According to TASK on r2SCAN+rVV10 geometries, HfS2, P-3m1 phase, with 2.08% of S replaced by N (6.2 × 10^20 cm^-3) (layered bulk, neutral dopants in a periodic supercell, undoped r2SCAN+rVV10 lattice parameters, without SOC) (remark: not checked against measurements) has a Fermi level penetration into the valence band (rigid bands of the pure host, same hole density) of 0.114 eV and a N(EF) of the undoped host with rigid bands at the same hole concentration of 5.5e+21 per eV per cm³.
According to r2SCAN+rVV10 on rescaled rev-vdW-DF2 geometries, outward migration of atomic boron at the silicon-terminated (011) surface of PtSi (with b < a < c, B loading of 1.3 atoms/nm², from the most stable site in the first 2.37 Å beneath the surface out to the most stable surface site) (remark: not checked against measurements; a host atom moved far off its site; a lower route may have been missed; the saddle leads to a state with a displaced host atom) has an effective barrier for the overall process, ZPE not included of 0.79 eV.
According to RPBE on r2SCAN geometries, Bi on Ti's site in amorphous TiB2 (mean over sites) (remark: not checked against measurements; a learned potential made the glass; other atoms move most in some hops; sites were chosen for an easy hop of the host's atom) has an Em into a neighbouring V_Ti of 1.48 eV.
At the DFT-r2SCAN level, an Ir dopant on a Hf site (Ir_Hf) in cubic HfC [Fm-3m, cubic] shows a partial charge on iridium from Bader analysis of 0.45 e, a magnetic moment on the Ir atom of 0 μ_B, a relaxation volume of -5.0 Å3 and a closest Ir-C contact of 2.31 angstrom.
At the DFT-r2SCAN level, a Fe dopant on a Hf site (Fe_Hf) in cubic HfN [Fm-3m, cubic] (remark: not checked against measurements) shows a solution energy of Fe relative to bulk Fe and bulk Hf of 2.85 eV.
At the r2SCAN+rVV10 level, graphene with an adsorbed Zn_3 cluster (most stable configuration found, no reaction with the surface) (remark: this method missed its lab check) shows a cluster binding energy per atom vs. separated adatoms on the surface (positive = bound) of 0.17 eV, a ΔE for detaching one adatom to infinite separation on the surface of 0.41 eV, a formation energy per atom relative to the bulk metal of 1.37 eV and a per-atom atomisation energy of the adsorbed cluster into gas-phase atoms, leaving the clean slab of 0.31 eV.
At the PBE0-D4//rev-vdW-DF2 level, solid Lu(C5Me5)2(allyl) (crystal of discrete molecules packed in I-4, 4 f.u. in the primitive cell) (remark: the same calculation in rev-vdW-DF2 missed its lab check on differences between like compounds) shows a vibrationless sublimation energy Δ_subE at 0 K of 104.7 kJ/mol, a heat of sublimation at 298 K (approximated as static energy − 2RT) of 99.8 kJ/mol and a change in D4 dispersion energy on sublimation (static, gas minus crystal) of 120.5 kJ/mol.
According to DFT-PBEsol, the band of the C-H stretch of CH bonded to two C and Co (5 modes per cell) at the reacting site after the step CoCp(CO)2 → Co(C5H5)(CO)* + CO* on clean Ir(111) (slab model with a cell area of 1.0 nm²) (remark: such values missed their lab check in r2SCAN+rVV10; the product may have lower forms) has an intensity-weighted band centre (harmonic) of 3143 cm⁻¹.
According to BEEF-vdW on rev-vdW-DF2 geometries, an ordered monolayer of the phosphonic acid C12H11O3P (R-PO(OH)2 → RPO3H* + H*, R = biphenyl-4-yl, H* on a surface anion) on bare GaN(10-10) (2.43 molecules per nm², 2 per cell) (remark: not checked against measurements; protons moved, so the layer isn't quite the equation's product) has a reaction energy per molecule relative to the uncoated surface and gas-phase molecules (negative = favorable) of -5.17 eV.
At the PBE0-D3(BJ)//ωB97X-D3(BJ) level, the gas-phase reaction MoCp2 + Si(OOH)(OSiH3)3 → MoH(OOSi(OSiH3)3)Cp2 (second reactant: a molecular model of a hydroperoxide; surface modeled: silica) (remark: not checked against measurements) shows an enthalpy of activation at 298 K (singlet pathway, from separated reactants) of 9.1 kJ/mol.
At the ωB97X-D3(BJ) level, the gas-phase GeCl3CH3···Al(CH3)3 adduct formed prior to ligand exchange to GeCl2(CH3)2 and Al(CH3)2Cl (in the singlet electronic state) shows a r(Ge–Cl) of the scissile bond of 2.16 angstrom, a Ge-Cl MBO (bond broken on reaction) of 0.91, a r(Al–C) of the scissile bond of 1.97 angstrom, an Al-C MBO (bond broken on reaction) of 1.05, a separation of the germanium and carbon atoms between which the reaction forms a bond of 3.80 angstrom and a Mayer bond order (MBO) of the Ge–C bond created during the reaction of 0.00.
According to HSE06 on r2SCAN+rVV10 geometries, La- and Ta-codoped o-ZrO2 (Pca2₁), La at 6.25% and Ta at 6.25% of the cation sublattice (biaxially strained (+2%) (001) film, single Zr28La2Ta2O64 SQS, coherent polarization reversal through the tetragonal structure) (remark: the tetragonal structure is distorted) has a calculated energy gap (at the transition state) of 5.47 eV.
According to r2SCAN+rVV10, SiMe3Cl adsorbed on Cu(100), with half a layer of Cl in fourfold hollows (c(2×2)) (coverage 0.99 per nm², intact) (remark: not checked against measurements) has an Ead (negative values indicate attraction to the surface) of -0.37 eV.
According to DFT-HSE06, the C-Zr pair (C_Si–Zr_Si) in quartz (SiO2) [P3_221, trigonal] (charge -1, spin 1/2, about C1 symmetry, nucleus: Si with 4 O at 1.60 to 1.62 Å, 2.54 Å from the atom with the most spin) (remark: a lower, rearranged state exists; the isotropic part lacks core polarization) has a weakest principal silicon-29 hyperfine coupling of -20.3 MHz, an intermediate-magnitude principal value of the ²⁹Si hyperfine tensor of -20.4 MHz and a silicon-29 hyperfine interaction along the principal axis of strongest coupling of -26.6 MHz.
At the r2SCAN+rVV10 level, the reaction Si-O + H2 → Si-H + H-O of one molecule with one Si-O bond in non-crystalline Al2SiO5 (one 1.57 Å Si–O bond chosen for a low transition state, attacked Si bonded to 4 O, leaving O bonded to 1 Si and 1 Al at 121° to the bond, in the product) (remark: a learned potential made the glass; the attacked bond doesn't fully break) shows a net atomic charge on the attacked Si (Bader) of 3.17 e, an AIM charge on the departing oxygen atom of -1.48 e, an atoms-in-molecules (AIM) net charge of the molecule's attacking hydrogen of -0.72 e and an AIM charge on the hydrogen atom being transferred of 0.65 e.
According to DFT-PBEsol, the band of the antisymmetric C-H stretch of CH2 bonded to two C (mixed with the antisymmetric C-H stretch of CH2 bonded to C and Si; one mode per cell) at the reacting site after the step O-H* + Si(nPr)Cl3 → O-Si(nPr)Cl2* + HCl on (-111) facet of monoclinic HfO2 hydroxylated to 2.3 terminal and 2.3 bridging OH sites per nm² (slab model with a cell area of 1.3 nm²) (remark: not checked against measurements; the product may have lower forms; rough, from few k-points) has an integrated IR absorption intensity per cell, summed over both in-plane polarisations of 0.2 km/mol.
At the LAK ΔSCF on r2SCAN geometries level, an In atom (neighbours O at 2.06, 2.10, 2.16 and 2.20 Å; H at 1.92 Å; nearest metal Zn at 2.93 Å; 1.92 Å from the defect) at an O vacancy holding one H (charge +1; as H on metal; the missing O was bonded to 3 In and 1 Zn; nearest metals In at 2.1 Å, Zn at 2.4 Å, In at 2.6 Å, In at 2.7 Å and In at 3.0 Å) in amorphous InZnO_x (In/Zn = 2/1) (remark: not checked against measurements; a learned potential made the glass; includes a lasting rearrangement of the glass; without the cell's charged background, about 0.2 eV higher per unit of positive charge) shows an EB(In 3d) − ⟨EB(In 3d, defect-free film)⟩ of 0.13 eV.
According to RPBE//rev-vdW-DF2, the reaction Si(CH3)3(OH)* → Si(CH3)2(OH)* + CH3* on W(110) has an ETS − EIS, with the adsorbed reactant as initial state of 1.19 eV and a saddle-point energy with respect to the gaseous reactant of 1.02 eV.
According to r2SCAN+rVV10, a Sb atom (in Cl2Sb; bonded to 2 Cl, and to N of the surface) of the adsorbed product of the step N-H* + SbCl3 → N-SbCl2* + HCl on Si3N4(0001) (β phase, NH2: 6.0 nm⁻², NH: 6.0 nm⁻²) (surface coverage 0.67 nm⁻²) (remark: the product may have lower forms) has a shortest Sb–Cl bond of 2.37 angstrom, a maximum bond distance r_max(Sb–Cl) of 2.41 angstrom, a d(Sb–N_surf) of 1.97 angstrom and a height h above the top non-H atom of the adsorbate-free slab of 1.7 angstrom.
At the CCSD(T)//ωB97X-D3(BJ) level, the gas-phase dissociative ionization e⁻ + BCl2(NHtBu) → BCl2 + NHtBu⁺ (rearranged) + 2 e⁻ (remark: not checked against measurements) shows an Eth (thermochemical, 0 K) of 10.61 eV.
At the r2SCAN molecular dynamics level, one impact of a neutral 5 eV Cl atom on clean Mo(110) (θ = 0° from the surface normal, impact parameter b = 0.87 Å (Mo, top layer) and 0.84 Å (Mo, depth 2.1 Å), T_slab = 0 K, depth = 0 at the topmost host atom, negative above) (remark: one trajectory, not a mean) shows a projectile depth position (t = 72.8 fs) of -2.06 angstrom, a projectile depth position (t = 177 fs) of -2.64 angstrom, a projectile depth position (t = 299.5 fs) of -2.47 angstrom, a projectile depth position (t = 415.9 fs) of -2.68 angstrom and a projectile depth position (t = 612.8 fs) of -2.37 angstrom.
According to LAK on r2SCAN geometries, an O atom (bonded to 3 In; 3.47 Å from the defect) at interstitial H (charge -1; as H on metal; nearest metals In at 1.8 Å, In at 2.3 Å, Ga at 2.4 Å, Ga at 2.6 Å and Ga at 2.9 Å) in amorphous InGaO_x (In/Ga = 3/1) (remark: such values missed their lab check; a learned potential made the glass; it may ionize in a larger cell; usually not the lowest form at this charge) has a NQCC C_Q for ¹⁷O of 3.64 MHz.
According to r2SCAN on rescaled RPBE geometries, an interstitial S atom (S_i) in hexagonal Co [P6_3/mmc, hexagonal] (FM order, P_S2 = 1 bar, formation of compound phases not considered) (remark: not checked against measurements; this functional tends to overestimate metals' moments) has a base-10 logarithm of the solid solubility of sulfur at 100 °C in atoms per matrix atom of -33.8, a base-10 logarithm of the solid solubility of sulfur at 400 °C in atoms per matrix atom of -20.7 and a base-10 logarithm of the solid solubility of sulfur at 800 °C in atoms per matrix atom of -14.5.
At the DFT-r2SCAN level, a Si dopant on a Mo site (Si_Mo) in orthorhombic Mo2C [Pbcn, orthorhombic] shows a partial charge on silicon from Bader analysis of 1.41 e, a magnetic moment on the Si atom of 0 μ_B, a relaxation volume of -3.3 Å3, a closest Si-C contact of 2.00 angstrom and a closest Si-Mo contact of 2.56 angstrom.